First-principles data

ωB97M-V with measured sublimation enthalpies and rev-vdW-DF2's formation energy of the solid run on reaction Mo((CH3)3CN)2(N(CH3)2)2(g) + 5 SiHCl3(g) → MoSi2(s) + 3 SiCl4(g) + 2 CH3C(CH2)CH3(g) + 4 HCN(g) + 6 H2(g) + 3 HCl(g) (remark: this method missed its lab check) finished: ΔH_rxn(298 K) = 6.65 eV
ωB97M-V with measured sublimation enthalpies and rev-vdW-DF2's formation energy of the solid run on reaction Co(Me-amd)2(g) + 2 SiH2I2(g) → CoSi2(s) + 2 C2H2(g) + 4 HCN(g) + 7 H2(g) + 2 I2(g), Me-amd: N,N'-dimethylacetamidinate (remark: this method missed its lab check) finished: ΔH_rxn(298 K) = 10.53 eV
ωB97M-V with measured sublimation enthalpies and rev-vdW-DF2's formation energy of the solid run on the reaction Cu(hfac)(vtms)(g) + 11/6 [AlH(CH3)2]3(g) → CuAl2(s) + AlH2(hfac)(g) + 5/2 Al(CH3)3(g) + vtms(g) + 7/2 CH4(g), hfac: hexafluoroacetylacetonate, vtms: vinyltrimethylsilane, SiC5H12 (remark: this method missed its lab check) finished: ΔH_rxn(298 K) = -1.37 eV
CCSD(T) with measured sublimation enthalpies run on reaction Ru(EtCp)(dmpd)(g) + 29/3 O3(g) → Ru(s) + 14 CO2(g) + 9 H2(g) + H2O(g), dmpd: 2,4-dimethylpentadienyl finished: ΔH_rxn(298 K) = -75.49 eV
CCSD(T) with measured sublimation enthalpies and rev-vdW-DF2's formation energy of the solid run on reaction 2 Ni(CO)4(g) + 3/2 [Al(CH3)3]2(g) → Ni2Al3(s) + 9/2 C2H6(g) + 8 CO(g) finished: ΔH_rxn(298 K) = -0.30 eV
ωB97M(2) with measured sublimation enthalpies and rev-vdW-DF2's formation energy of the solid run on reaction 3 MoO2Br2(g) + 7 SiCl4(g) + 11 H2(g) → Mo3Si(s) + 6 SiBrCl3(g) + 10 HCl(g) + 6 H2O(g) (remark: the same calculation in ωB97M-V missed its lab check) finished: ΔH_rxn(298 K) = 1.94 eV
ωB97M(2) with measured sublimation enthalpies and rev-vdW-DF2's formation energy of the solid run on reaction Nb(CH3)3Cl2(g) + 9/4 SiH3CH3(g) → NbSi2(s) + 1/4 SiCl2(g) + 21/4 CH4(g) + 3/2 HCl(g) (remark: the same calculation in ωB97M-V missed its lab check) finished: ΔH_rxn(298 K) = -4.23 eV
CCSD(T) with measured sublimation enthalpies and rev-vdW-DF2's formation energy of the solid run on reaction 3/2 Al(C2H5)3(g) + IrCl(CO)3(g) → IrAl(s) + 1/2 Al(C2H5)Cl2(g) + 2 C2H4(g) + 2 C2H6(g) + 3 CO(g) finished: ΔH_rxn(298 K) = -1.53 eV
CCSD(T) with measured sublimation enthalpies run on the reaction 3 WOF4(g) + 3/2 CH3CH2I(g) → W(s) + 2 WF6(g) + 3 CO(g) + 3 H2(g) + 3/2 HI(g) finished: ΔH_rxn(298 K) = 5.53 eV
ωB97M(2) with measured sublimation enthalpies and rev-vdW-DF2's formation energy of the solid run on reaction Ti(CH3)Cl3(g) + 7 SiH3Cl(g) → TiSi2(s) + 5 SiCl2(g) + 10 H2(g) + CH4(g) (remark: the same calculation in ωB97M-V missed its lab check) finished: ΔH_rxn(298 K) = 5.37 eV
ωB97M-V with measured sublimation enthalpies and rev-vdW-DF2's formation energy of the solid run on reaction 5 TiCpCl3(g) + 31/4 Si3H8(g) → Ti5Si3(s) + 5 cyclo[CH(SiH3)CHCHCHCH](g) + 15/2 SiCl2(g) + 8 H2(g) + 31/4 SiH4(g) (remark: this method missed its lab check) finished: ΔH_rxn(298 K) = 9.29 eV
ωB97M(2) with measured sublimation enthalpies and rev-vdW-DF2's formation energy of the solid run on the reaction 3 Al(CH3CH(CH2)CH3)3(g) + Cu(acac)2(g) → CuAl(s) + 2 Al(CH3CH(CH2)CH3)2(acac)(g) + 5 CH3C(CH2)CH3(g) + 5/2 H2(g), acac: acetylacetonate (remark: the same calculation in ωB97M-V missed its lab check) finished: ΔH_rxn(298 K) = -2.27 eV
ωB97M-V with measured sublimation enthalpies and rev-vdW-DF2's formation energy of the solid run on reaction Co(iPr-dad)2(g) + SiH4(g) → CoSi(s) + iPr-dad(g) + CH3CH(CH3)NCCHNC(CH3)CH3(g) + 3 H2(g), iPr-dad: 1,4-diisopropyl-1,4-diazabutadiene (remark: this method missed its lab check) finished: ΔH_rxn(298 K) = 0.61 eV
ωB97M-V with measured sublimation enthalpies and rev-vdW-DF2's formation energy of the solid run on reaction 2 Co(acac)2(g) + 7 Si2Cl6(g) → Co2Si(s) + 13 SiCl2(g) + 6 C2H2(g) + 8 CO(g) + 16 HCl(g), acac: acetylacetonate (remark: this method missed its lab check) finished: ΔH_rxn(298 K) = 51.08 eV
ωB97M(2) with measured sublimation enthalpies run on reaction 1/2 [RhCl(PF3)2]2(g) + 1/4 N2H4(g) → Rh(s) + 2 PF3(g) + 1/4 N2(g) + HCl(g) (remark: the same calculation in ωB97M-V missed its lab check) finished: ΔH_rxn(298 K) = 0.94 eV
CCSD(T) with measured sublimation enthalpies and rev-vdW-DF2's formation energy of the solid run on reaction Ti(N(CH3)2)3Cp(g) + SiH3N(CH3)2(g) → TiSi(s) + HN(CH3)2(g) + 3 CH3NCH2(g) + 5/2 C2H4(g) finished: ΔH_rxn(298 K) = 4.00 eV
ωB97M(2) with measured sublimation enthalpies run on reaction 3 MoO2Br2(g) + 4 SiH4(g) → Mo(s) + 2 MoOBr3(g) + 4 SiO(g) + 8 H2(g) (remark: the same calculation in ωB97M-V missed its lab check) finished: ΔH_rxn(298 K) = 4.75 eV
ωB97M-V with measured sublimation enthalpies and rev-vdW-DF2's formation energy of the solid run on 5 Mo(C6H6)2 + 3 SiH4 → Mo5Si3 + 10 C6H6 + 6 H2 (Mo5Si3 solid, all other species gaseous) (remark: this method missed its lab check) finished: ΔH_rxn(298 K) = -14.33 eV
ωB97M-V with measured sublimation enthalpies run on the reaction 1/2 [CoCl2]2(g) + 1/3 B2H6(g) → Co(s) + 2/3 BCl3(g) + H2(g) (remark: this method missed its lab check) finished: ΔH_rxn(298 K) = -1.23 eV
ωB97M-V with measured sublimation enthalpies and rev-vdW-DF2's formation energy of the solid run on reaction Ni(EtCp)2(g) + 2/3 Si3H8(g) → NiSi2(s) + EtCpH(g) + cyclo[C(CHCH3)CHCHCHCH](g) + 8/3 H2(g), EtCpH: 1-ethylcyclopentadiene (remark: this method missed its lab check) finished: ΔH_rxn(298 K) = -1.17 eV
ωB97M-V with measured sublimation enthalpies and rev-vdW-DF2's formation energy of the solid run on Ni(PF3)4(g) + 2 SiH2I2(g) → NiSi(s) + SiI4(g) + 4 PF3(g) + 2 H2(g) (remark: this method missed its lab check) finished: ΔH_rxn(298 K) = -0.10 eV
CCSD(T) with measured sublimation enthalpies and rev-vdW-DF2's formation energy of the solid run on the reaction WOCl4(g) + 4 SiH2Cl2(g) → WSi2(s) + SiCl4(g) + SiCl3OH(g) + H2(g) + 5 HCl(g) finished: ΔH_rxn(298 K) = -1.18 eV
ωB97M(2) with measured sublimation enthalpies run on reaction Pt(acac)2(g) + 6 N2H4(g) → Pt(s) + 6 HCN(g) + 4 CO(g) + 7 H2(g) + 6 NH3(g), acac: acetylacetonate (remark: the same calculation in ωB97M-V missed its lab check) finished: ΔH_rxn(298 K) = 1.54 eV
CCSD(T) with measured sublimation enthalpies run on reaction Ni(Me-amd)2(g) + 8 O3(g) → Ni(s) + 4 CO2(g) + 4 HCN(g) + 7 H2(g) + 8 O2(g), Me-amd: N,N'-dimethylacetamidinate finished: ΔH_rxn(298 K) = -24.45 eV